Computed values

Calculations on Li2Ga (Cmcm) (r2SCAN structure, axes c < a < b) with PBEsol + Boltzmann transport with a constant relaxation time (remark: the same calculation in r2SCAN missed its lab check on Hall coefficients for a constant mean free path; a component's sign depends on the scattering that is assumed) yield a 295 K ordinary Hall coeff. (low field, B along a, − for electrons, + for holes) of 1.47 ×10⁻¹⁰ m³/C, a low-field Hall coefficient R$_0$ for H ∥ b at T = 295 K of 0.414 ×10⁻¹⁰ m³/C, a low-field ordinary Hall coefficient R$_H$ at 295 K for B ∥ c of 0.216 ×10⁻¹⁰ m³/C and a directional mean of the ordinary Hall coefficient for ω$_{cτ}$ ≪ 1 at 295 K (R$_H$ < 0 for electrons) of 0.701 ×10⁻¹⁰ m³/C.

With HSE06 + Boltzmann transport with a constant mean free path, we obtain for Cu$_2$YSi$_2$ (I4/mmm) (r2SCAN-relaxed structure) (remark: the same calculation in r2SCAN missed its lab check) a 295 K ordinary Hall coeff. (low field, B along a, − for electrons, + for holes) of 3.98 ×10⁻¹⁰ m³/C, a low-field ordinary Hall coefficient R$_H$ at 295 K for B ∥ c of 2.22 ×10⁻¹⁰ m³/C and a directional mean of the ordinary Hall coefficient for ω$_{cτ}$ ≪ 1 at 295 K (R$_H$ < 0 for electrons) of 3.39 ×10⁻¹⁰ m³/C.

With HSE06 + Boltzmann transport with a constant mean free path, we obtain for Sc2RuSi2 (C2/m) (r2SCAN structure, axes b < c < a) (remark: the same calculation in r2SCAN missed its lab check; a component's sign depends on the scattering that is assumed; so anisotropic that a polycrystal's value can lie far from the mean) a directional mean of the ordinary Hall coefficient for ω$_{cτ}$ ≪ 1 at 295 K (R$_H$ < 0 for electrons) of 4.88 ×10⁻¹⁰ m³/C.

Calculations on Pd$_2$LaSb$_2$ (P4/nmm) (r2SCAN-relaxed structure) with HSE06 + Boltzmann transport with a constant relaxation time (remark: the same calculation in r2SCAN missed its lab check on Hall coefficients for a constant mean free path) yield a 295 K ordinary Hall coeff. (low field, B along a, − for electrons, + for holes) of 6.31 ×10⁻¹⁰ m³/C, a low-field ordinary Hall coefficient R$_H$ at 295 K for B ∥ c of -1.61 ×10⁻¹⁰ m³/C and a directional mean of the ordinary Hall coefficient for ω$_{cτ}$ ≪ 1 at 295 K (R$_H$ < 0 for electrons) of 3.67 ×10⁻¹⁰ m³/C.

Calculations on PdHf$_2$ (I4/mmm) (r2SCAN-relaxed structure) with PBEsol + Boltzmann transport with a constant mean free path (remark: the same calculation in r2SCAN missed its lab check) yield a 295 K ordinary Hall coeff. (low field, B along a, − for electrons, + for holes) of 2.31 ×10⁻¹⁰ m³/C, a low-field ordinary Hall coefficient R$_H$ at 295 K for B ∥ c of -0.722 ×10⁻¹⁰ m³/C and a directional mean of the ordinary Hall coefficient for ω$_{cτ}$ ≪ 1 at 295 K (R$_H$ < 0 for electrons) of 1.30 ×10⁻¹⁰ m³/C.

With PBEsol + Boltzmann transport with a constant mean free path, we obtain for AlB2-type TaB$_2$ (P6/mmm) (r2SCAN-relaxed structure) (remark: the same calculation in r2SCAN missed its lab check) a 295 K ordinary Hall coeff. (low field, B along a, − for electrons, + for holes) of -1.32 ×10⁻¹⁰ m³/C, a low-field ordinary Hall coefficient R$_H$ at 295 K for B ∥ c of -0.797 ×10⁻¹⁰ m³/C and a directional mean of the ordinary Hall coefficient for ω$_{cτ}$ ≪ 1 at 295 K (R$_H$ < 0 for electrons) of -1.14 ×10⁻¹⁰ m³/C.

Calculations on InNi$_3$N (Pm-3m) (r2SCAN-relaxed structure) with r²SCAN + Boltzmann transport with a constant relaxation time (remark: this method missed its lab check on Hall coefficients for a constant mean free path) yield a weak-field ordinary Hall coefficient at 295 K of 7.39 ×10⁻¹⁰ m³/C.

With r²SCAN + Boltzmann transport with a constant relaxation time, we obtain for Ga$_2$Ta$_3$ (P4/mbm) (r2SCAN-relaxed structure) (remark: this method missed its lab check on Hall coefficients for a constant mean free path; so anisotropic that a polycrystal's value can lie far from the mean) a 295 K ordinary Hall coeff. (low field, B along a, − for electrons, + for holes) of 3.42 ×10⁻¹⁰ m³/C, a low-field ordinary Hall coefficient R$_H$ at 295 K for B ∥ c of 0.035 ×10⁻¹⁰ m³/C and a directional mean of the ordinary Hall coefficient for ω$_{cτ}$ ≪ 1 at 295 K (R$_H$ < 0 for electrons) of 2.29 ×10⁻¹⁰ m³/C.

Calculations on TiAs$_2$ (Pnnm) (at the r2SCAN equilibrium geometry, lattice constants ordered c < a < b) with r²SCAN with spin–orbit coupling + Boltzmann transport with a constant relaxation time (remark: the same calculation in r2SCAN missed its lab check on Hall coefficients for a constant mean free path; so anisotropic that a polycrystal's value can lie far from the mean) yield a 295 K ordinary Hall coeff. (low field, B along a, − for electrons, + for holes) of -21.7 ×10⁻¹⁰ m³/C, a low-field Hall coefficient R$_0$ for H ∥ b at T = 295 K of -6.25 ×10⁻¹⁰ m³/C, a low-field ordinary Hall coefficient R$_H$ at 295 K for B ∥ c of -47.0 ×10⁻¹⁰ m³/C and a directional mean of the ordinary Hall coefficient for ω$_{cτ}$ ≪ 1 at 295 K (R$_H$ < 0 for electrons) of -25.0 ×10⁻¹⁰ m³/C.

Calculations on fluorite-type LuH2 (Fm-3m) (r2SCAN structure) with HSE06 + Boltzmann transport with a constant relaxation time (remark: the same calculation in r2SCAN missed its lab check on Hall coefficients for a constant mean free path) yield a weak-field ordinary Hall coefficient at 295 K of 0.006 ×10⁻¹⁰ m³/C.

Calculations on SnTiSb (Fddd) (structure optimized with r2SCAN, axes chosen so that c > b > a) with HSE06 + Boltzmann transport with a constant relaxation time (remark: the same calculation in r2SCAN missed its lab check on Hall coefficients for a constant mean free path; the mean Hall coefficient's sign depends on the scattering that is assumed) yield a 295 K ordinary Hall coeff. (low field, B along a, − for electrons, + for holes) of 0.093 ×10⁻¹⁰ m³/C, a low-field Hall coefficient R$_0$ for H ∥ b at T = 295 K of -7.05 ×10⁻¹⁰ m³/C, a low-field ordinary Hall coefficient R$_H$ at 295 K for B ∥ c of -3.10 ×10⁻¹⁰ m³/C and a directional mean of the ordinary Hall coefficient for ω$_{cτ}$ ≪ 1 at 295 K (R$_H$ < 0 for electrons) of -3.35 ×10⁻¹⁰ m³/C.

With HSE06 + Boltzmann transport with a constant mean free path, we obtain for SnP$_3$ (R-3m) (r2SCAN-relaxed structure) (remark: the same calculation in r2SCAN missed its lab check) a 295 K ordinary Hall coeff. (low field, B along a, − for electrons, + for holes) of -3.23 ×10⁻¹⁰ m³/C, a low-field ordinary Hall coefficient R$_H$ at 295 K for B ∥ c of -0.554 ×10⁻¹⁰ m³/C and a directional mean of the ordinary Hall coefficient for ω$_{cτ}$ ≪ 1 at 295 K (R$_H$ < 0 for electrons) of -2.34 ×10⁻¹⁰ m³/C.

Calculations on Cd$_4$Pt$_2$Sr (P4$_2$/mnm) (r2SCAN-relaxed structure) with HSE06 + Boltzmann transport with a constant mean free path (remark: the same calculation in r2SCAN missed its lab check; a component's sign depends on the scattering that is assumed) yield a 295 K ordinary Hall coeff. (low field, B along a, − for electrons, + for holes) of 0.574 ×10⁻¹⁰ m³/C, a low-field ordinary Hall coefficient R$_H$ at 295 K for B ∥ c of -0.220 ×10⁻¹⁰ m³/C and a directional mean of the ordinary Hall coefficient for ω$_{cτ}$ ≪ 1 at 295 K (R$_H$ < 0 for electrons) of 0.309 ×10⁻¹⁰ m³/C.

With r²SCAN with spin–orbit coupling + Boltzmann transport with a constant mean free path, we obtain for LaIrSi3 (I4mm) (r2SCAN structure) (remark: the same calculation in r2SCAN missed its lab check) a 295 K ordinary Hall coeff. (low field, B along a, − for electrons, + for holes) of 0.436 ×10⁻¹⁰ m³/C, a low-field ordinary Hall coefficient R$_H$ at 295 K for B ∥ c of 1.72 ×10⁻¹⁰ m³/C and a directional mean of the ordinary Hall coefficient for ω$_{cτ}$ ≪ 1 at 295 K (R$_H$ < 0 for electrons) of 0.865 ×10⁻¹⁰ m³/C.

Calculations on Pt$_5$La (P6/mmm) (r2SCAN-relaxed structure) with r²SCAN + Boltzmann transport with a constant relaxation time (remark: this method missed its lab check on Hall coefficients for a constant mean free path; so anisotropic that a polycrystal's value can lie far from the mean) yield a 295 K ordinary Hall coeff. (low field, B along a, − for electrons, + for holes) of 0.453 ×10⁻¹⁰ m³/C, a low-field ordinary Hall coefficient R$_H$ at 295 K for B ∥ c of 3.11 ×10⁻¹⁰ m³/C and a directional mean of the ordinary Hall coefficient for ω$_{cτ}$ ≪ 1 at 295 K (R$_H$ < 0 for electrons) of 1.34 ×10⁻¹⁰ m³/C.

Calculations on Ni2CuSb (Fm-3m) (r2SCAN structure) with r²SCAN + Boltzmann transport with a constant mean free path (remark: this method missed its lab check; the lattice has imaginary phonons at 295 K in one or more functionals) yield a weak-field ordinary Hall coefficient at 295 K of 0.563 ×10⁻¹⁰ m³/C.

With r²SCAN with spin–orbit coupling + Boltzmann transport with a constant relaxation time, we obtain for Ni$_5$La$_2$C$_3$ (P4/mbm) (r2SCAN-relaxed structure) (remark: the same calculation in r2SCAN missed its lab check on Hall coefficients for a constant mean free path) a 295 K ordinary Hall coeff. (low field, B along a, − for electrons, + for holes) of 69.4 ×10⁻¹⁰ m³/C, a low-field ordinary Hall coefficient R$_H$ at 295 K for B ∥ c of 102 ×10⁻¹⁰ m³/C and a directional mean of the ordinary Hall coefficient for ω$_{cτ}$ ≪ 1 at 295 K (R$_H$ < 0 for electrons) of 80.4 ×10⁻¹⁰ m³/C.

Calculations on BaSi (Cmcm) (at the r2SCAN equilibrium geometry, lattice constants ordered c < a < b) with r²SCAN with spin–orbit coupling + Boltzmann transport with a constant mean free path (remark: the same calculation in r2SCAN missed its lab check; the mean Hall coefficient's sign depends on the scattering that is assumed; so anisotropic that a polycrystal's value can lie far from the mean) yield a 295 K ordinary Hall coeff. (low field, B along a, − for electrons, + for holes) of -38.6 ×10⁻¹⁰ m³/C, a low-field Hall coefficient R$_0$ for H ∥ b at T = 295 K of 45.5 ×10⁻¹⁰ m³/C, a low-field ordinary Hall coefficient R$_H$ at 295 K for B ∥ c of -48.6 ×10⁻¹⁰ m³/C and a directional mean of the ordinary Hall coefficient for ω$_{cτ}$ ≪ 1 at 295 K (R$_H$ < 0 for electrons) of -13.9 ×10⁻¹⁰ m³/C.

Calculations on WYC$_2$ (Pnma) (DFT-r2SCAN optimised structure, b$_0$ < a$_0$ < c$_0$) with LAK + Boltzmann transport with a constant mean free path (remark: the same calculation in r2SCAN missed its lab check; the mean Hall coefficient's sign depends on the scattering that is assumed; so anisotropic that a polycrystal's value can lie far from the mean) yield a 295 K ordinary Hall coeff. (low field, B along a, − for electrons, + for holes) of -0.350 ×10⁻¹⁰ m³/C, a low-field Hall coefficient R$_0$ for H ∥ b at T = 295 K of -13.0 ×10⁻¹⁰ m³/C, a low-field ordinary Hall coefficient R$_H$ at 295 K for B ∥ c of 6.28 ×10⁻¹⁰ m³/C and a directional mean of the ordinary Hall coefficient for ω$_{cτ}$ ≪ 1 at 295 K (R$_H$ < 0 for electrons) of -2.37 ×10⁻¹⁰ m³/C.

Calculations on Ga$_6$La (P4/nbm) (r2SCAN-relaxed structure) with r²SCAN with spin–orbit coupling + Boltzmann transport with a constant relaxation time (remark: the same calculation in r2SCAN missed its lab check on Hall coefficients for a constant mean free path; so anisotropic that a polycrystal's value can lie far from the mean) yield a 295 K ordinary Hall coeff. (low field, B along a, − for electrons, + for holes) of -11.8 ×10⁻¹⁰ m³/C, a low-field ordinary Hall coefficient R$_H$ at 295 K for B ∥ c of -3.03 ×10⁻¹⁰ m³/C and a directional mean of the ordinary Hall coefficient for ω$_{cτ}$ ≪ 1 at 295 K (R$_H$ < 0 for electrons) of -8.85 ×10⁻¹⁰ m³/C.

With r²SCAN with spin–orbit coupling + Boltzmann transport with a constant mean free path, we obtain for Mg2Ir5SiB2 (P4/mbm) (r2SCAN structure) (remark: the same calculation in r2SCAN missed its lab check; the mean Hall coefficient's sign depends on the scattering that is assumed; so anisotropic that a polycrystal's value can lie far from the mean) a 295 K ordinary Hall coeff. (low field, B along a, − for electrons, + for holes) of 4.35 ×10⁻¹⁰ m³/C, a low-field ordinary Hall coefficient R$_H$ at 295 K for B ∥ c of -5.26 ×10⁻¹⁰ m³/C and a directional mean of the ordinary Hall coefficient for ω$_{cτ}$ ≪ 1 at 295 K (R$_H$ < 0 for electrons) of 1.15 ×10⁻¹⁰ m³/C.

With PBEsol + Boltzmann transport with a constant mean free path, we obtain for AuZr$_2$ (I4/mmm) (r2SCAN-relaxed structure) (remark: the same calculation in r2SCAN missed its lab check; the lattice has imaginary phonons at 295 K in one or more functionals) a 295 K ordinary Hall coeff. (low field, B along a, − for electrons, + for holes) of 1.60 ×10⁻¹⁰ m³/C, a low-field ordinary Hall coefficient R$_H$ at 295 K for B ∥ c of -1.06 ×10⁻¹⁰ m³/C and a directional mean of the ordinary Hall coefficient for ω$_{cτ}$ ≪ 1 at 295 K (R$_H$ < 0 for electrons) of 0.713 ×10⁻¹⁰ m³/C.

With PBEsol + Boltzmann transport with a constant relaxation time, we obtain for Pd$_2$Mg (Pnma) (DFT-r2SCAN optimised structure, b$_0$ < a$_0$ < c$_0$) (remark: the same calculation in r2SCAN missed its lab check on Hall coefficients for a constant mean free path; so anisotropic that a polycrystal's value can lie far from the mean) a 295 K ordinary Hall coeff. (low field, B along a, − for electrons, + for holes) of -4.82 ×10⁻¹⁰ m³/C, a low-field Hall coefficient R$_0$ for H ∥ b at T = 295 K of -3.35 ×10⁻¹⁰ m³/C, a low-field ordinary Hall coefficient R$_H$ at 295 K for B ∥ c of -2.40 ×10⁻¹⁰ m³/C and a directional mean of the ordinary Hall coefficient for ω$_{cτ}$ ≪ 1 at 295 K (R$_H$ < 0 for electrons) of -3.52 ×10⁻¹⁰ m³/C.

With r²SCAN + Boltzmann transport with a constant relaxation time, we obtain for TaSiAs (P4/nmm) (r2SCAN-relaxed structure) (remark: this method missed its lab check on Hall coefficients for a constant mean free path; the mean Hall coefficient's sign depends on the scattering that is assumed) a 295 K ordinary Hall coeff. (low field, B along a, − for electrons, + for holes) of -2.16 ×10⁻¹⁰ m³/C, a low-field ordinary Hall coefficient R$_H$ at 295 K for B ∥ c of -5.22 ×10⁻¹⁰ m³/C and a directional mean of the ordinary Hall coefficient for ω$_{cτ}$ ≪ 1 at 295 K (R$_H$ < 0 for electrons) of -3.18 ×10⁻¹⁰ m³/C.

With HSE06 + Boltzmann transport with a constant mean free path, we obtain for SrAlSi (P-6m2) (r2SCAN structure) (remark: the same calculation in r2SCAN missed its lab check; the mean Hall coefficient's sign depends on the scattering that is assumed) a 295 K ordinary Hall coeff. (low field, B along a, − for electrons, + for holes) of 0.242 ×10⁻¹⁰ m³/C, a low-field ordinary Hall coefficient R$_H$ at 295 K for B ∥ c of -2.76 ×10⁻¹⁰ m³/C and a directional mean of the ordinary Hall coefficient for ω$_{cτ}$ ≪ 1 at 295 K (R$_H$ < 0 for electrons) of -0.757 ×10⁻¹⁰ m³/C.

With r²SCAN with spin–orbit coupling + Boltzmann transport with a constant mean free path, we obtain for LaPt2Si2 (P4/nmm) (r2SCAN structure) (remark: the same calculation in r2SCAN missed its lab check; the mean Hall coefficient's sign depends on the scattering that is assumed; so anisotropic that a polycrystal's value can lie far from the mean) a 295 K ordinary Hall coeff. (low field, B along a, − for electrons, + for holes) of -2.83 ×10⁻¹⁰ m³/C, a low-field ordinary Hall coefficient R$_H$ at 295 K for B ∥ c of 0.229 ×10⁻¹⁰ m³/C and a directional mean of the ordinary Hall coefficient for ω$_{cτ}$ ≪ 1 at 295 K (R$_H$ < 0 for electrons) of -1.81 ×10⁻¹⁰ m³/C.

Calculations on Al$_3$Ni$_2$Lu (P6/mmm) (r2SCAN-relaxed structure) with PBEsol + Boltzmann transport with a constant mean free path (remark: the same calculation in r2SCAN missed its lab check; the mean Hall coefficient's sign depends on the scattering that is assumed) yield a 295 K ordinary Hall coeff. (low field, B along a, − for electrons, + for holes) of 1.17 ×10⁻¹⁰ m³/C, a low-field ordinary Hall coefficient R$_H$ at 295 K for B ∥ c of -9.57 ×10⁻¹⁰ m³/C and a directional mean of the ordinary Hall coefficient for ω$_{cτ}$ ≪ 1 at 295 K (R$_H$ < 0 for electrons) of -2.41 ×10⁻¹⁰ m³/C.

Calculations on monoclinic Pt$_2$LaGe$_2$ (P2$_1$/c) (r2SCAN-relaxed structure, b < c < a) with LAK + Boltzmann transport with a constant mean free path (remark: the same calculation in r2SCAN missed its lab check; so anisotropic that a polycrystal's value can lie far from the mean) yield a directional mean of the ordinary Hall coefficient for ω$_{cτ}$ ≪ 1 at 295 K (R$_H$ < 0 for electrons) of 0.377 ×10⁻¹⁰ m³/C.

With PBEsol + Boltzmann transport with a constant mean free path, we obtain for α-AuSe (r2SCAN-relaxed structure, b < c < a) (remark: the same calculation in r2SCAN missed its lab check; without dispersion, so weakly bound layers or chains may lie too far apart; a component's sign depends on the scattering that is assumed; so anisotropic that a polycrystal's value can lie far from the mean; numerically unsure, as it hardly conducts in one direction) a directional mean of the ordinary Hall coefficient for ω$_{cτ}$ ≪ 1 at 295 K (R$_H$ < 0 for electrons) of 13.4 ×10⁻¹⁰ m³/C.

Calculations on filled β-Mn-type Ni$_2$Mo$_3$N (r2SCAN-relaxed structure) with r²SCAN with spin–orbit coupling + Boltzmann transport with a constant relaxation time (remark: the same calculation in r2SCAN missed its lab check on Hall coefficients for a constant mean free path; may not be converged) yield a weak-field ordinary Hall coefficient at 295 K of 2.69 ×10⁻¹⁰ m³/C.

Calculations on SnRhLa (P-62m) (r2SCAN-relaxed structure) with r²SCAN + Boltzmann transport with a constant mean free path (remark: this method missed its lab check) yield a 295 K ordinary Hall coeff. (low field, B along a, − for electrons, + for holes) of 0.007 ×10⁻¹⁰ m³/C, a low-field ordinary Hall coefficient R$_H$ at 295 K for B ∥ c of 5.13 ×10⁻¹⁰ m³/C and a directional mean of the ordinary Hall coefficient for ω$_{cτ}$ ≪ 1 at 295 K (R$_H$ < 0 for electrons) of 1.72 ×10⁻¹⁰ m³/C.

Calculations on Ta$_5$N$_6$ (P6$_3$/mcm) (r2SCAN-relaxed structure) with HSE06 + Boltzmann transport with a constant mean free path (remark: the same calculation in r2SCAN missed its lab check; a component's sign depends on the scattering that is assumed) yield a 295 K ordinary Hall coeff. (low field, B along a, − for electrons, + for holes) of -6.80 ×10⁻¹⁰ m³/C, a low-field ordinary Hall coefficient R$_H$ at 295 K for B ∥ c of 2.81 ×10⁻¹⁰ m³/C and a directional mean of the ordinary Hall coefficient for ω$_{cτ}$ ≪ 1 at 295 K (R$_H$ < 0 for electrons) of -3.60 ×10⁻¹⁰ m³/C.